DFT results

PBE predicts that the (10-10) surface of AuCuSn2 [P-3m1] (14.7 Å film) (remark: doubtful) has an average DOS within approximately ±0.2 eV of the Fermi level of 0.393 states/eV per atom.
PBEsol predicts that Li1 Sb1 Te2 [P-421m] has a computed E_gap of 0.00 eV.
PBE gives ZrTiSi2 [Pmn21] an average DOS within approximately ±0.2 eV of the Fermi level of 0.308 states/eV per atom.
r2SCAN predicts that neutral antisite W on the Mo sublattice (W_Mo) (next to 4 Nb and 4 W) in Mo2 Nb2 W3 [R3m] (cell size N_atoms = 28) has an average DOS within approximately ±0.4 eV of the Fermi level of 0.429 states/eV per atom.
LDA gives the (100) surface plane of Ni3 Sn1 [Pmmn] (6.3 Å thick) (remark: doubtful: it includes the strain energy of another functional's geometry) a γ_surf of 1.91 J m⁻².
As measured, the (001) surface of MgO (Fm-3m) has a surface energy of 1.15 J/m² (single crystal, (001) face, 298 K, in air, cleavage). SevenNet-l3i5+D3(BJ) (machine-learned potential) gives the (001) surface plane of B1 magnesium oxide (6.2 Å thick) a γ_surf of 1.32 J m⁻².
r2SCAN predicts that the (11-20) surface plane of ordered Mg0.25Zn0.75O [P3m1] (6.5 Å thick) has an ionization potential (IP) of 6.11 eV.
PBEsol gives Li8Cd4Sn3Pd [Pm-3m] a formation enthalpy of -0.33 eV/atom.
PBE gives the (0001) surface of Cu3Sn [P63/mmc] (8.6 Å film) a mean nearest-neighbour (NN) spacing of 2.648 Å, a height difference between the highest and lowest nuclei in the film of 6.835 Å and a minimum nearest-neighbour distance of 2.594 Å.
PBE gives a neutral Sn-on-Ge antisite in SnGeO4 [Cmmm] (24-atom cell) a computed largest energy gap near the Fermi level of 0.968 eV and a computed highest occupied to lowest unoccupied eigenvalue gap of 0.968 eV.
r2SCAN gives the (100) surface plane of La1 Pd2 Sb2 [P4/nmm] (9.4 Å thick) a vacuum work function of 4.19 eV.
PET-OMat-S (machine-learned potential) predicts that S replacing P (S_P) in B3 N2 P1 [P3m1] (1 out of 4) has a substitution energy E_sub of 0.48 eV.